Simulation summary

Formula	System	Functional	Remark	Infrared intensity per cell for polarization perpendicular to the surface [km/mol]
α-quartz SiO2(0001) with 9.7 geminal silanols per nm²	band of the Si-O stretch of OH bonded to Si (the higher in wavenumber of 2 such; one mode per cell), 1.4 nm² cell	PBEsol	not checked against measurements	180